DFT results

Compound; System; Method; Shortest bond from adsorbate O to surface Pd [Å]
CH3COOH on the clean Pd(111) surface; molecular adsorption, coverage 0.95 nm⁻²; vdW-DF2; 2.35